With transition-state theory on rev-vdW-DF2//r2SCAN+rVV10, we obtain for the reaction O-H* + Hf(MeCp)2Me(OMe) → O-Hf(MeCp)2Me* + MeOH (Hf(MeCp)2Me(OMe) = methoxo(methyl)bis(methylcyclopentadienyl)hafnium) at a full inhibitor layer of ethanol (bound by EtOH + OH* → C2H5O* + H2O; 5.9 per nm²) on amorphous HfO2 with 6.7 OH per nm² (1.19 nm² cell, gas at 10 Pa) (remark: not checked against measurements; a surface atom is drawn up, over an unknown barrier; an unconfirmed saddle; one patch of a glass that a learned potential made; with estimated vibrations) an activation energy of the reaction from the adsorbed state, from the local Arrhenius slope at 250 °C of 2.78 eV, a log10 k_fwd (k_fwd in s⁻¹, adsorbed reactant) at 250 °C of -16.0, a log10 of the back-reaction rate constant in s⁻¹ at 250 °C of 5.0 and a log10 of the reaction probability per surface collision at 250 °C of -28.9.

With transition-state theory on r2SCAN+rVV10, we obtain for the reaction [C8H17S]* + Ru(EtCp)2 → EtCp* + [C8H17S]Ru(EtCp) (Ru(EtCp)2 = bis(ethylcyclopentadienyl)ruthenium) at a full inhibitor layer of 1-octanethiol (bound by OctSH → C8H17S* + ½ H2; 5.6 per nm²), less one molecule per cell, on pristine (100) surface of TiN (surface cell area 1.78 nm², p = 10 Pa) (remark: not checked against measurements; from a constrained structure, not a true saddle; the final products' energy is unknown; the reference layer relaxed to a lower form; with estimated vibrations) a log10 of the net turnover frequency in s⁻¹ at 150 °C, neglecting competing reactions of -90.4, a log10 of the net turnover frequency in s⁻¹ at 250 °C, neglecting competing reactions of -73.3 and a log10 of the net turnover frequency in s⁻¹ at 350 °C, neglecting competing reactions of -61.6.